Computed values

Task: estimate the HSE06 on r²SCAN geometries result for an O atom (bonded to 1 Ga and 3 Zn; 3.07 Å from the defect) at an O vacancy (charge 0; the missing O was bonded to 2 In and 2 Zn; nearest metals Zn at 1.7 Å, In at 1.9 Å, In at 2.1 Å, Zn at 2.6 Å and Zn at 3.2 Å) in amorphous phase of InGaZnO4 (270 K/ps quench) (remark: such values missed their lab check; a learned potential made the glass).
Answer: ¹⁷O QCC (C_Q) -1.78 MHz

Q: What does LAK on r²SCAN geometries give for an O atom (neighbours Zn at 1.86 Å (which has 4 O), Zn at 1.86 Å (5 O), In at 2.07 Å (6 O); 2.75 Å from the defect) at interstitial H (charge -1; as H on metal; nearest metals Zn at 1.6 Å, In at 1.9 Å, In at 3.0 Å, Zn at 3.3 Å and Zn at 3.3 Å) in amorphous In-Ga-Zn oxide (In:Ga:Zn = 2:2:1) (remark: such values missed their lab check; a learned potential made the glass; usually not the lowest form at this charge; includes a lasting rearrangement of the glass)?
A: The ¹⁷O QCC (C_Q) is 4.04 MHz and the quadrupolar asymmetry is 0.51.

Task: estimate the HSE06 on r²SCAN geometries result for an O atom (neighbours In at 2.09 Å (which has 6 O), In at 2.11 Å (6 O), In at 2.24 Å (5 O), In at 2.26 Å (6 O); 3.19 Å from the defect) at an O vacancy (charge +2; the missing O was bonded to 1 In and 2 Ga; nearest metals Ga at 1.9 Å, In at 2.5 Å, Ga at 2.7 Å, In at 3.4 Å and Ga at 3.5 Å) in a-In-Ga-O (cation ratio In:Ga = 1:1) (remark: such values missed their lab check; a learned potential made the glass; includes a lasting rearrangement of the glass; the sign means little, as η is near 1).
Answer: ¹⁷O QCC (C_Q) 3.17 MHz and quadrupolar asymmetry 0.93

Q: What does r2SCAN give for an O atom (bonded to 1 Ga and 3 Zn; 2.78 Å from the defect) at an O vacancy holding one H (charge +1; as H on metal; the missing O was bonded to 1 In, 1 Ga and 2 Zn; nearest metals Zn at 1.6 Å, In at 2.0 Å, Ga at 2.5 Å, Zn at 3.1 Å and Zn at 3.3 Å) in amorphous InGaZnO_x (In/Ga/Zn molar ratio 1/1/2) (remark: such values missed their lab check; a learned potential made the glass; includes a lasting rearrangement of the glass)?
A: The ¹⁷O QCC (C_Q) is 2.53 MHz and the quadrupolar asymmetry is 0.73.

Task: estimate the LAK on r²SCAN geometries result for an O atom (bonded to 2 In and 1 Ga; 2.95 Å from the defect) at an O vacancy holding one H (charge +1; as H on metal; the missing O was bonded to 3 In and 1 Ga; nearest metals In at 2.1 Å, In at 2.4 Å, In at 2.5 Å, Ga at 3.2 Å and Ga at 3.4 Å) in a-In-Ga-O (cation ratio In:Ga = 3:1) (remark: such values missed their lab check; a learned potential made the glass; includes a lasting rearrangement of the glass).
Answer: ¹⁷O QCC (C_Q) 4.62 MHz

Task: estimate the r2SCAN result for an O atom (bonded to 1 Ga and 3 Zn; to 1 Ga and 2 Zn without the defect; 3.23 Å from the defect) at interstitial H (charge -1; as H on metal; nearest metals Zn at 1.6 Å, Zn at 2.7 Å, Zn at 2.8 Å, Zn at 3.0 Å and Zn at 3.2 Å) in a-Ga-Zn-O (cation ratio Ga:Zn = 1:5) (remark: such values missed their lab check; a learned potential made the glass; usually not the lowest form at this charge; includes a lasting rearrangement of the glass; the sign means little, as η is near 1).
Answer: ¹⁷O QCC (C_Q) -3.91 MHz and quadrupolar asymmetry 0.95

Q: What does r2SCAN give for an O atom (neighbours Ga at 1.80 Å (which has 4 O), Ga at 1.97 Å (5 O), In at 2.16 Å (6 O), In at 2.30 Å (5 O); 2.64 Å from the defect) at interstitial H (charge -1; as H on metal; nearest metals In at 1.9 Å, In at 1.9 Å, Ga at 2.7 Å, Ga at 2.8 Å and Ga at 3.3 Å) in a-In-Ga-O (cation ratio In:Ga = 1:2) (remark: such values missed their lab check; a learned potential made the glass; usually not the lowest form at this charge; the sign means little, as η is near 1)?
A: The ¹⁷O QCC (C_Q) is 2.81 MHz and the quadrupolar asymmetry is 0.90.

Task: estimate the r2SCAN result for an O atom (bonded to 2 In, 1 Ga and 1 Zn at 1.86 to 2.20 Å) in amorphous InGaZnO_x (In/Ga/Zn molar ratio 2/1/2) (defect-free, melt-quenched sample 2) (remark: such values missed their lab check; a learned potential made the glass).
Answer: ¹⁷O QCC (C_Q) -2.41 MHz and quadrupolar asymmetry 0.76

Q: What does LAK on r²SCAN geometries give for an O atom (bonded to 1 In, 1 Ga and 2 Zn; 3.74 Å from the defect) at interstitial H (charge +1; as a hydroxyl; nearest metals Ga at 2.5 Å, In at 2.7 Å, In at 3.0 Å, In at 3.3 Å and Zn at 3.5 Å) in amorphous In-Ga-Zn oxide (In:Ga:Zn = 2:1:1) (remark: such values missed their lab check; a learned potential made the glass)?
A: The ¹⁷O QCC (C_Q) is -2.24 MHz.

Task: estimate the HSE06 on r²SCAN geometries result for an O atom (bonded to 2 Ga and 1 Zn; 3.20 Å from the defect) at an O vacancy holding two H (charge +2; as one H on metal and a hydroxyl; the missing O was bonded to 3 Ga; nearest metals Ga at 1.6 Å, Ga at 2.0 Å, Ga at 2.7 Å, Ga at 3.4 Å and Ga at 3.4 Å) in a-Ga-Zn-O (cation ratio Ga:Zn = 2:1) (remark: such values missed their lab check; a learned potential made the glass; includes a lasting rearrangement of the glass).
Answer: ¹⁷O QCC (C_Q) 5.92 MHz

Q: What does HSE06 on r²SCAN geometries give for an O atom (bonded to 1 In and 2 Ga; 2.77 Å from the defect) at an O vacancy (charge +2; the missing O was bonded to 3 Ga; nearest metals Ga at 1.7 Å, Ga at 2.1 Å, Ga at 2.2 Å, Ga at 2.4 Å and Ga at 3.2 Å) in amorphous In-Ga oxide (In:Ga = 1:5) (remark: such values missed their lab check; a learned potential made the glass)?
A: The ¹⁷O QCC (C_Q) is 4.27 MHz.

Task: estimate the r2SCAN result for an O atom (bonded to 3 Ga; 3.52 Å from the defect) at interstitial H (charge -1; as a hydroxyl; nearest metals Ga at 2.3 Å, Zn at 2.8 Å, Ga at 3.0 Å, Ga at 3.1 Å and Ga at 3.1 Å) in a-Ga-Zn-O (cation ratio Ga:Zn = 5:1) (remark: such values missed their lab check; a learned potential made the glass; metals trap two of the electrons, and in HSE06 such forms are almost never as stable as charge +1).
Answer: ¹⁷O QCC (C_Q) 6.11 MHz and quadrupolar asymmetry 0.13

Task: estimate the r2SCAN result for an O atom (bonded to 4 In; 2.99 Å from the defect) at an O vacancy holding two H (charge 0; as two H on metals; the missing O was bonded to 2 In and 2 Zn; nearest metals In at 2.1 Å, Zn at 2.2 Å, Zn at 2.3 Å, In at 2.3 Å and Zn at 3.3 Å) in amorphous In-Zn oxide (In:Zn = 2:1) (remark: such values missed their lab check; a learned potential made the glass).
Answer: ¹⁷O QCC (C_Q) 2.35 MHz and quadrupolar asymmetry 0.17

Q: What does HSE06 on r²SCAN geometries give for an O atom (bonded to 2 In and 2 Zn; 3.70 Å from the defect) at an O vacancy (charge +2; the missing O was bonded to 1 In and 3 Zn; nearest metals In at 2.3 Å, Zn at 2.4 Å, Zn at 2.5 Å, Zn at 2.7 Å and Zn at 3.3 Å) in a-In-Zn-O (cation ratio In:Zn = 1:2) (remark: such values missed their lab check; a learned potential made the glass)?
A: The ¹⁷O QCC (C_Q) is 2.75 MHz.

Task: estimate the HSE06 on r²SCAN geometries result for an O atom (bonded to 2 In and 1 Ga; 3.10 Å from the defect) at interstitial H (charge +1; as a hydroxyl; nearest metals In at 2.6 Å, Zn at 2.6 Å, In at 2.7 Å, In at 2.8 Å and Ga at 3.2 Å) in amorphous In-Ga-Zn oxide (In:Ga:Zn = 4:1:1) (remark: such values missed their lab check; a learned potential made the glass).
Answer: ¹⁷O QCC (C_Q) 5.05 MHz

Q: What does LAK on r²SCAN geometries give for an O atom (bonded to 1 Ga and 3 Zn; 3.49 Å from the defect) at interstitial H (charge +1; as a hydroxyl; nearest metals Ga at 2.4 Å, Ga at 2.5 Å, Ga at 2.5 Å, Zn at 2.6 Å and Zn at 2.7 Å) in a-Ga-Zn-O (cation ratio Ga:Zn = 1:1) (remark: such values missed their lab check; a learned potential made the glass)?
A: The ¹⁷O QCC (C_Q) is 2.46 MHz.

Task: estimate the HSE06 on r²SCAN geometries result for an O atom (bonded to 1 In, 1 Ga and 2 Zn at 1.93 to 2.29 Å) in amorphous InGaZnO_x (In/Ga/Zn molar ratio 1/2/1) (defect-free, melt-quenched sample 2) (remark: such values missed their lab check; a learned potential made the glass; the sign means little, as η is near 1).
Answer: ¹⁷O QCC (C_Q) 2.26 MHz

Q: What does r2SCAN give for an O atom (bonded to 1 Ga and 2 Zn; 3.30 Å from the defect) at interstitial H (charge +1; as a hydroxyl; nearest metals Ga at 2.4 Å, In at 2.7 Å, In at 2.7 Å, Ga at 3.0 Å and Zn at 3.3 Å) in amorphous InGaZnO_x (In/Ga/Zn molar ratio 1/3/2) (remark: such values missed their lab check; a learned potential made the glass)?
A: The ¹⁷O QCC (C_Q) is 5.28 MHz and the quadrupolar asymmetry is 0.79.

Q: What does r2SCAN give for an O atom (bonded to 1 In, 1 Ga and 2 Zn; to 1 In, 1 Ga and 1 Zn without the defect; 2.59 Å from the defect) at an O vacancy holding one H (charge -1; as H on metal; the missing O was bonded to 2 Ga and 2 Zn; nearest metals Ga at 1.3 Å, Zn at 1.8 Å, Zn at 2.0 Å, Zn at 3.1 Å and Ga at 3.6 Å) in amorphous InGaZnO_x (In/Ga/Zn molar ratio 1/3/6) (remark: such values missed their lab check; a learned potential made the glass; metals trap two of the electrons, and in HSE06 such forms are almost never as stable as charge +1; includes a lasting rearrangement of the glass)?
A: The ¹⁷O QCC (C_Q) is -2.62 MHz and the quadrupolar asymmetry is 0.63.

Task: estimate the HSE06 on r²SCAN geometries result for an O atom (neighbours In at 2.16 Å (which has 5 O), In at 2.27 Å (5 O), In at 2.29 Å (6 O), In at 2.38 Å (6 O); 2.02 Å from the defect) at an O vacancy (charge +2; the missing O was bonded to 3 In and 1 Ga; nearest metals In at 2.0 Å, In at 2.4 Å, In at 2.7 Å, Ga at 2.9 Å and In at 3.2 Å) in amorphous InGaZnO_x (In/Ga/Zn molar ratio 4/2/3) (remark: such values missed their lab check; a learned potential made the glass).
Answer: ¹⁷O QCC (C_Q) 1.56 MHz and quadrupolar asymmetry 0.12

Q: What does r2SCAN give for an O atom (bonded to 2 Ga and 2 Zn; 3.23 Å from the defect) at interstitial H (charge +1; as a hydroxyl; nearest metals Ga at 2.4 Å, Zn at 2.5 Å, Zn at 2.6 Å, Zn at 3.1 Å and Ga at 3.2 Å) in amorphous In-Ga-Zn oxide (In:Ga:Zn = 5:1:3) (remark: such values missed their lab check; a learned potential made the glass; includes a lasting rearrangement of the glass)?
A: The ¹⁷O QCC (C_Q) is 3.39 MHz and the quadrupolar asymmetry is 0.85.

Q: What does HSE06 on r²SCAN geometries give for an O atom (of a hydroxyl; neighbours Zn at 2.06 Å (which has 4 O), Zn at 2.07 Å (4 O), Zn at 2.09 Å (4 O); H at 0.970 Å; 0.97 Å from the defect) at interstitial H (charge +1; as a hydroxyl; nearest metals Zn at 2.4 Å, Zn at 2.5 Å, Zn at 2.5 Å, Zn at 2.6 Å and Zn at 2.7 Å) in a-In-Zn-O (cation ratio In:Zn = 1:5) (remark: such values missed their lab check; a learned potential made the glass; includes a lasting rearrangement of the glass)?
A: The ¹⁷O QCC (C_Q) is -6.34 MHz and the quadrupolar asymmetry is 0.45.

Q: What does r2SCAN give for an O atom (bonded to 4 Ga; 3.18 Å from the defect) at interstitial H (charge +1; as a hydroxyl; nearest metals Ga at 2.4 Å, Ga at 2.5 Å, Ga at 2.6 Å, Ga at 2.6 Å and Ga at 2.7 Å) in non-crystalline Ga2O3 (remark: such values missed their lab check; a learned potential made the glass)?
A: The ¹⁷O QCC (C_Q) is 4.35 MHz and the quadrupolar asymmetry is 0.33.

Task: estimate the LAK on r²SCAN geometries result for an O atom (bonded to 1 In, 1 Ga and 1 Zn; to 1 In and 3 Zn without the defect; 2.09 Å from the defect) at an O vacancy (charge +2; the missing O was bonded to 1 Ga and 3 Zn; nearest metals Zn at 1.8 Å, Zn at 2.3 Å, Zn at 2.3 Å, Ga at 2.3 Å and Ga at 3.2 Å) in amorphous InGaZnO_x (In/Ga/Zn molar ratio 1/1/4) (remark: such values missed their lab check; a learned potential made the glass; includes a lasting rearrangement of the glass).
Answer: ¹⁷O QCC (C_Q) 3.35 MHz